Simulation summary

WC predicts that CaCu2SiAs (I4mm, tetragonal) has a DOS within ~0.2 eV of E_F of 0.214 states/eV per atom.
r²SCAN gives MgCu2SnSe4 (P-42m) a DOS within ~0.2 eV of E_F of 0.115 states/eV per atom.
DFT-LDA gives C15 Laves phase BaPd2 (Fd-3m) a DOS within ~0.2 eV of E_F of 0.241 states/eV per atom.
DFT-LDA predicts that NbSn (P2_13, cubic) has a DOS within ~0.2 eV of E_F of 0.522 states/eV per atom.
WC predicts that VMoSi2 (Pmm2, orthorhombic) has a DOS within ~0.2 eV of E_F of 0.663 states/eV per atom and a Fermi-surface average of v_F of 3.797 10⁵ m/s.
r²SCAN predicts that ordered Sn0.5Ge0.5 (P-6m2, hexagonal) (ε_[0001] = -0.75%, uniaxial) has a DOS within ~0.2 eV of E_F of 0.029 states/eV per atom, a strain-induced change in total energy of 0.624 meV atom⁻¹ and a uniaxial stress (tension positive) of -0.911 GPa.
HSE gives CuCo5 (P-62m, hexagonal) a DOS within ~0.2 eV of E_F of 0.320 states/eV per atom, a spin polarization ratio near the Fermi energy of -27.03 % and a highest spin magnetic moment among all atomic sites of 2.110 Bohr magnetons.
r2SCAN+D3(BJ)-ATM predicts that AuAg3 (I4/mmm, tetragonal) has a DOS within ~0.2 eV of E_F of 0.252 states/eV per atom and a Fermi-surface average of v_F of 13.35 10⁵ m/s.
revTPSS gives Rh3Al5 (Cmm2, orthorhombic) a DOS within ~0.2 eV of E_F of 0.411 states/eV per atom.
r2SCAN+SOC predicts that BaIr2Cu (R3m) (-3.6% biaxial strain in the (0001) plane, other dimensions held) has a DOS within ~0.2 eV of E_F of 0.909 states/eV per atom, a Fermi-surface average of v_F of 2.809 10⁵ m/s, a strain-induced change in total energy of 74.38 meV atom⁻¹ and an average in-plane normal stress (+ tensile, − compressive) of -15.65 GPa.
HISS predicts that IrNiGeSi (Pmc2_1, orthorhombic) has a DOS within ~0.2 eV of E_F of 0.212 states/eV per atom.
HSE12 gives TiAlSi (Cmcm) a DOS within ~0.2 eV of E_F of 0.248 states/eV per atom.
WC gives YNi3Cu2 (P6/mmm, hexagonal) (+1.5% biaxial strain in (0001), no Poisson relaxation) a DOS within ~0.2 eV of E_F of 0.715 states/eV per atom, a strain-induced change in total energy of 5.387 meV atom⁻¹ and an average in-plane normal stress (+ tensile, − compressive) of 4.910 GPa.
HSEsol gives Ba2Ag2In (Immm, orthorhombic) a DOS within ~0.2 eV of E_F of 0.582 states/eV per atom.
HSE gives TaMoCN (Pmn2_1, orthorhombic) a DOS within ~0.2 eV of E_F of 0.263 states/eV per atom.
HSE predicts that Al3BP3Sb (P3m1, trigonal) has a DOS within ~0.2 eV of E_F of 0.088 states/eV per atom.
r²SCAN predicts that Ba2SrRuO6 (I4/m, tetragonal) (remark: not the ground state) has a DOS within ~0.2 eV of E_F of 0.473 states/eV per atom, a spin polarization ratio near the Fermi energy of 100 % and a highest spin magnetic moment among all atomic sites of 1.204 Bohr magnetons.
PBEsol+SOC gives MoNiCu (I4mm, tetragonal) a DOS within ~0.2 eV of E_F of 0.681 states/eV per atom.
HSE gives BaCuAgSnGe (C2) (on the lattice of BaAuAgSnGe) a DOS within ~0.2 eV of E_F of 0.329 states/eV per atom.
MS-B86bl gives Zr2CrAu (Fm-3m, cubic) (remark: doubtful: a missing or small moment may come from starting with too little spin, or none) a DOS within ~0.2 eV of E_F of 0.943 states/eV per atom and a Fermi-surface average of v_F of 3.217 10⁵ m/s.
DFT-LDA gives V6Zn2C (Immm, orthorhombic) (in the unit cell of V6Al2C) a DOS within ~0.2 eV of E_F of 0.713 states/eV per atom.
HSE predicts that MoGeO2 (C2/m) (-3% biaxial strain in the (010) plane, other dimensions held) has a DOS within ~0.2 eV of E_F of 0.245 states/eV per atom, a Fermi-surface average of v_F of 7.512 10⁵ m/s, a strain-induced change in total energy of 26.51 meV atom⁻¹ and an average in-plane normal stress (+ tensile, − compressive) of -13.36 GPa.
r²SCAN gives HfRuCuSi2 (I-4m2, tetragonal) ((001) in-plane biaxial strain of +0.75%) a DOS within ~0.2 eV of E_F of 0.618 states/eV per atom, a strain-induced change in total energy of 1.154 meV atom⁻¹ and an average in-plane normal stress (+ tensile, − compressive) of 1.728 GPa.
OFR2 gives MgYScAl (F-43m, cubic) a DOS within ~0.2 eV of E_F of 0.616 states/eV per atom and a Fermi-surface average of v_F of 3.382 10⁵ m/s.
r²SCAN predicts that HfZr2Ag (P4/mmm) has a DOS within ~0.2 eV of E_F of 0.788 states/eV per atom, a Fermi-surface average of v_F of 2.895 10⁵ m/s, an isotropically averaged Drude plasma energy of 3.133 eV, a ħω_p,ab of 3.394 eV, a direction-averaged ρλ of 20.09 10⁻¹⁶ Ω m² and a basal-plane resistivity scaling figure of merit (ρ_0λ) of 17.13 10⁻¹⁶ Ω m².
rVV10 predicts that Li2Al (C2/m, monoclinic) has a DOS within ~0.2 eV of E_F of 0.310 states/eV per atom.
r²SCAN gives MoCo8 (I4/mmm, tetragonal) a DOS within ~0.2 eV of E_F of 0.989 states/eV per atom, a spin polarization ratio near the Fermi energy of -16.69 % and a highest spin magnetic moment among all atomic sites of 1.812 Bohr magnetons.
HSE predicts that Zn2Ni3In (R-3m, rhombohedral) has a DOS within ~0.2 eV of E_F of 0.477 states/eV per atom.
HISS gives V2CPb (P63/mmc) a DOS within ~0.2 eV of E_F of 0.227 states/eV per atom.
WC predicts that CaSc2Au3 (P4/mmm, tetragonal) (in the unit cell of CaY2Au3) has a DOS within ~0.2 eV of E_F of 0.778 states/eV per atom.
GGA-PBEsol predicts that NbCoMo4 (Cmm2) (+2.4% biaxial strain in the (001) plane, other dimensions held) has a DOS within ~0.2 eV of E_F of 0.794 states/eV per atom, a strain-induced change in total energy of 29.28 meV atom⁻¹ and an average in-plane normal stress (+ tensile, − compressive) of 12.45 GPa.
AM05 gives V4GaGe (P4/mmm) (+2% biaxial strain in the (001) plane, other dimensions held) a DOS within ~0.2 eV of E_F of 0.814 states/eV per atom, a strain-induced change in total energy of 13.49 meV atom⁻¹ and an average in-plane normal stress (+ tensile, − compressive) of 7.834 GPa.